orthorhombic BaCaSe₄Sr₂ (Cmmm) (-1.5% (010) biaxial strain) was studied in r²SCAN, where its volume equals 30.3 Å³ per atom. CoRhIn2O8 (P-1) was studied in AM05, where its density of states within about 0.4 eV of the Fermi level equals 0.648 states/eV per atom, its spin polarisation near the Fermi level equals -19.53 % and its largest spin moment on one atom equals 0.898 μB. Ru2IrNi (Pmm2) was studied in LDA, where its density of states within about 0.2 eV of the Fermi level equals 1.164 states/eV per atom and its mean Fermi velocity equals 3.517 10⁵ m/s. CdZn2OTe2 (Imm2) was studied in PBEsol, where its volume equals 22.9 Å³ per atom. Within r²SCAN, TiMnAu4 (C2/m) is found to have a magnetic moment of 0.75 μB per atom. Within HSE06, orthorhombic Al₂AsGaIn₂Sb₄ (Imm2) is found to have a theoretical smallest direct gap of 0.675 eV and a hole mass (harmonic mean over directions) of 0.115 m_e. Within HSE06, monoclinic AsSrZn (C2/m) is found to have a volume of 25.6 Å³ per atom. Within MACE-MPA-0+D3(BJ) (machine-learned potential), tetragonal LiO₂Y (remark: doubtful: it relaxed to a cell whose proportions differ from the given one's by over 8%; without LO-TO splitting) is found to have a highest zone-center phonon of 473 cm⁻¹. Within CHGNet 0.3.0 (machine-learned potential), cubic AlPt₃ (+1.6% biaxial strain parallel to (110), zero out-of-plane strain) (remark: without LO-TO splitting) is found to have a highest zone-center phonon of 217 cm⁻¹. orthorhombic In₃PSb₂ (Imm2) was studied in LDA, where its shear modulus (Hill average) equals 25.28 GPa, its Young's modulus (Hill average) equals 65.41 GPa, its Poisson's ratio (Hill average) equals 0.294, its Vickers hardness (empirical estimate) equals 3.818 GPa, its longitudinal speed of sound in a polycrystal equals 3.927 km/s and its transverse speed of sound in a polycrystal equals 2.123 km/s. Within MACE-MPA-0 (machine-learned potential), hexagonal Mo₃Ru₄W (P-6m2) is found to have a volume of 14.9 Å³ per atom. orthorhombic CGe₃ (Imm2) was studied in r²SCAN, where its mean distance from C to its 4 nearest neighbours equals 2.049 Å.